| Formula | Symmetry | System | Theory | Remark | Result |
|---|---|---|---|---|---|
| HfZrO4 | Pc | Ga on Hf's site next to N on O's site, polar orthorhombic phase, Hf and Zr in alternate (001) planes, charge -1, spin 1/2, on the O site with 2 Hf and 1 Zr at a mean 2.11 Å, about C1 symmetry, nucleus: Hf with 6 O at 2.03 to 2.29 Å and 1 N at 2.22 Å, 2.22 Å from the atom with the most spin | DD-PBE0 on HSE06 geometries | this charge is never the stable one; the isotropic part lacks core polarization | Hf-177 isotropic HFCC -19.3 MHz; axial part (A∥ − A_iso)/2 of the ¹⁷⁷Hf hyperfine tensor -0.74 MHz |
| monoclinic HfO2 | P21/c | Al on Hf's site next to W on Hf's site, charge -2, spin 3/2, about C1 symmetry, nucleus: O with 3 Hf at 2.07 to 2.12 Å, 2.8 Å from the atom with the most spin | r²SCAN on HSE06 geometries | in a test radical the isotropic part was over 25% off the all-electron value | Fermi contact hyperfine coupling a_iso of ¹⁷O -12.4 MHz; axial component of the ¹⁷O hyperfine tensor, (A∥ − A_iso)/2 -1.67 MHz |
| wurtzite gallium mononitride | P6_3mc | Li–Al complex (Li_Ga–Al_Ga), spin-polarized, total moment 2 μB at charge state 0 and 1 μB at charge state -1 | DD-r²SCAN + one-dimensional multiphonon theory with HSE06 coupling | from an extrapolated curve; near or past the s-wave limit, so it only shows fast capture; such values missed their lab check badly, and real capture can be far faster | hole capture cross section by direct multiphonon emission at 300 K for the defect in charge state -1 2.3e-13 cm² |
| the transition state of the gas-phase protolysis ZrCl2F2 + HF → ZrClF3 + HCl | - | singlet path | ωB97X-D3(BJ) | - | incipient H–Cl bond distance 1.50 Å; Mayer bond index for the forming H-Cl bond 0.55 |
| α-cristobalite SiO2(101) with a single-silanol surface concentration of 4.9 × 10¹⁴ cm⁻² | - | reaction O-SiHCl2* + H2O2 → O-SiHCl(OOH)* + HCl (co-reactant's ligand exchange; following O-H* + SiHCl3 → O-SiHCl2* + HCl; the grafted Si is bonded to one O of the surface), 1.63 nm² surface cell | transition-state theory on HSE06-D3(BJ)//r²SCAN+rVV10 with a ωB97M-V cluster correction | r2SCAN+rVV10 missed its lab check on barriers; a higher saddle may lie on the way | log10(k/s⁻¹) from the adsorbed state at 300 °C 5.7; log10(k/s⁻¹) from the adsorbed state at 400 °C 6.4 |
| amorphous In-Ga-Zn oxide (In:Ga:Zn = 1:4:1) | - | O atom (neighbours Ga at 1.81 Å (which has 4 O), Zn at 1.89 Å (4 O), Zn at 1.98 Å (5 O)), defect-free, quenched sample 5, 1 eV broadening, energy scale calibrated to ZnO's measured peak | LAK with a full core hole on r²SCAN geometries | such values missed their lab check; a learned potential made the glass | O K-edge onset energy (σ = 0.25 Mb) 532.22 eV; O K-edge XAS intensity-weighted average energy (IWAE, 528–548 eV) 538.50 eV; E_peak of the O K-edge absorption (single peak) 535.4 eV |
| pristine TiN(100) surface | - | reaction InMe2* → InMe* + Me* (further dissociation; following InMe3 → InMe2* + Me*; the grafted In is bonded to one N of the surface), surface cell area 1.16 nm² | RPBE//r²SCAN+rVV10 | not checked against measurements; its electronic state is in doubt; the reference surface relaxed to a lower form | reaction energy -0.11 eV |
| reaction Al(CH3CH(CH2)CH3)3(g) + Ru(EtCp)2(g) → RuAl(s) + 7/4 EtCpH(g) + 3 CH3C(CH2)CH3(g) + 7/8 C2H4(g) | - | EtCpH: 1-ethylcyclopentadiene | optB88-vdW//rev-vdW-DF2 | this method missed its lab check, putting depositions too far uphill | electronic contribution to the reaction energy 1.24 eV; reaction free energy at 200 °C with each gas at 1 bar -1.99 eV; reaction free energy at 300 °C with each gas at 1 bar -2.60 eV; reaction free energy at 400 °C with each gas at 1 bar -3.22 eV |
| reaction MoCp2Cl2* → MoCp2Cl* + Cl* on Mo(110) precovered with 5.7 CH3 per nm² | - | 1.75 nm² surface supercell | RPBE//rev-vdW-DF2 | an adsorbed state may be short-lived; the reactant is unbound in this method, so this means little | Ea from the adsorbed reactant 0.44 eV |
| H interstitial located at the Sigma 5 (310)[001] symmetric tilt boundary in fluorite CoSi2 | - | Γ = 1/0.89 atoms/nm² | GGA-PBEsol | not checked against measurements; the fracture surfaces are metastable | Rice-Wang change in work of separation per solute atom, solute at its most stable site on either fracture surface (negative if embrittling) -0.73 eV |
| α-quartz germanium(IV) oxide | - | Si–F complex (Si_Ge–F_O), charge 0, spin 1/2, about C1 symmetry, nucleus: Ge with 3 O at 1.77 to 1.78 Å, with the most spin | r²SCAN on HSE06 geometries | this charge is never the stable one; the isotropic part lacks core polarization | isotropic ⁷³Ge hyperfine constant -747 MHz; anisotropic ⁷³Ge hyperfine coupling constant b (A∥ = a + 2b) -18.9 MHz |
| bare Rh(111) | - | band of the antisymmetric C-H stretch of CH3 bonded to In (4 modes per cell) at the reacting site after the step InMe3 → InMe2* + Me*, 1.0 nm² cell | rev-vdW-DF2 | not checked against measurements; the product may have lower forms | IR intensity per cell from the dynamic dipole normal to the surface 4.5 km/mol |
| third transition state in the aqueous cleavage of the In-O bond of In(OH)2(H2O)-OSi(OH)3 (a cluster model of a silicate of In) by HCl | - | 3 further explicit waters, etchant at 1 mol/L, its parts already together, a path on which the metal first binds the new group; at this point: In-O breaks | ωB97M-V/SMD//B3LYP-D4 | - | Wiberg bond order between the central In and the leaving O 0.09; intrinsic atomic orbital partial charge on the central indium atom 1.46 e; IAO charge on the leaving O -0.90 e |
| amorphous 5:1:3 indium-gallium-zinc oxide | - | Ga atom (bonded to 4 O; 3.17 Å from the defect) at interstitial H (charge -1; as H on metal; nearest metals In at 2.0 Å, In at 2.0 Å, Zn at 2.6 Å, Zn at 3.0 Å and Ga at 3.2 Å) | LAK on r²SCAN geometries | such values missed their lab check; a learned potential made the glass; usually not the lowest form at this charge | ⁷¹Ga quadrupole coupling constant (C_Q) 22.9 MHz |
| adsorbed WOCl4 reacting with adsorbed Si to give adsorbed WOCl3 plus adsorbed SiCl on the Si-terminated (112) surface of tetragonal WSi2 precovered with 14.5 Si per nm² | - | 1.24 nm² surface supercell | rev-vdW-DF2 | this method missed its lab check on clean surfaces' barriers; the surface itself rearranges; the layer rearranges into a lower form than its reference; the search may have missed a lower arrangement of the layer; only an estimate, as no saddle converged | activation barrier from reactants adsorbed at infinite separation 0.86 eV; Ea of the reverse step, with the products adsorbed apart as the reference 1.84 eV |
| amorphous In-Ga oxide (In:Ga = 1:5) | - | Ga atom (bonded to 6 O; 3.67 Å from the defect) at interstitial H (charge -1; as H on metal; nearest metals Ga at 1.5 Å, Ga at 2.7 Å, Ga at 2.8 Å, Ga at 2.9 Å and Ga at 3.1 Å) | HSE06 on r²SCAN geometries | such values missed their lab check; a learned potential made the glass; usually not the lowest form at this charge; the sign means little, as η is near 1 | ⁷¹Ga quadrupole coupling constant (C_Q) 16.3 MHz |